Calculated properties

Formula  System  Theory  Length of the bond between Ga and the ring N of the ligand [Å]  r(Ga-OH) [Å]  Shortest Ga–O(water) distance [Å]  Longest Ga–OH2 bond length [Å]
[Ga(C7H6N2)(OH)(H2O)4]²⁺(aq)  octahedral, singlet, ligand bound by 1 ring N, protonated at ring N; ligand, in any protonation state: benzimidazole  B3LYP-D4/C-PCM with no outer waters  2.004  1.855  2.065  2.111